According to LDA, the (010) face of orthorhombic ordered HgSe0.6Te0.4 (space group Imm2, orthorhombic) (slab thickness = 11.1 Å) has an EA of 4.88 eV.
At the r2SCAN level, a Pt dopant on a Fe site (Pt_Fe) in CsCl-type FeAl (with 12.5% platinum) (remark: doubtful: the cells may be in different spin or electronic states, so their differences needn't come from the stated change) shows an electronic density of states near the Fermi level (within about 0.4 eV) of 0.707 states/eV per atom, a DOS spin polarization near EF of -50.05 %, a total spin magnetic moment of the cell of 10.26 μ_B and a maximum atom-resolved spin moment of 2.284 μ_B.
At the BEEF-vdW level, the (100) face of tetragonal FeIr2Rh (space group I-4m2, tetragonal) (slab thickness = 7.5 Å) shows a total magnetic moment per atom of 0.89 μ_B/atom.
At the SOGGA level, Be substituting for Zn in InGaZnO4 (space group R3m) (1 in 7) (remark: doubtful: it includes the strain energy of another functional's geometry) shows a substitution energy of -1.87 eV.
According to r2SCAN+rVV10, TaW (space group Fd-3m) has a theoretical band-gap energy of 0.00 eV.
At the PBEsol level, the (001) face of cubic Ti4SnTe8 (space group F-43m, cubic) (slab thickness = 5.6 Å) shows an EA of 4.65 eV.
At the LAK level, monoclinic Y4N2S2Se (space group C2/m, monoclinic) shows a theoretical widest band gap in the vicinity of the Fermi level of 1.872 eV and a theoretical occupied-unoccupied gap of 1.872 eV.
At the PBEsol level, an Ag dopant on a Mn site (Ag_Mn) in triclinic MnBiVO5 (space group P1, triclinic) (1 out of 4) shows a total spin magnetic moment of the cell of 4 μ_B and a maximum atom-resolved spin moment of 3.974 μ_B.
According to PET-OMat-S (machine-learned potential), a neutral Zn monovacancy (V_Zn) in tetragonal ScPt2Zn (space group I4/mmm, tetragonal) (32-atom cell, chemical potentials of the pure elements) has an E_form of 1.36 eV.
According to BLYP, the (10-10) face of trigonal MnHfSb2 (space group P-3m1, trigonal) (slab thickness = 3.4 Å) has an electronic density of states near the Fermi level (within about 0.2 eV) of 0.733 states/eV per atom, a DOS spin polarization near EF of -3.40 % and a maximum atom-resolved spin moment of 3.602 μ_B.
At the PBEsol level, monoclinic LaTaO4 shows a ΔEf of -3.34 eV/atom.
At the MS2 level, a neutral Sn-on-Si antisite (site 2 of 7) in GeSi7C7Sn (space group Cm) (48-atom cell) shows an electronic density of states near the Fermi level (within about 0.4 eV) of 0.073 states/eV per atom.